DFT results

BaSrSb<sub>4</sub> [#6] by r2SCAN+rVV10 => orbital-resolved DOS at E<sub>F</sub> for Ba 5d (eV⁻¹ per Ba atom) 0.035, orbital-resolved DOS at E<sub>F</sub> for Sr 4d (eV⁻¹ per Sr atom) 0.024, orbital-resolved DOS at E<sub>F</sub> for Sb 5s (eV⁻¹ per Sb atom) 0.006, orbital-resolved DOS at E<sub>F</sub> for Sb 5p (eV⁻¹ per Sb atom) 0.064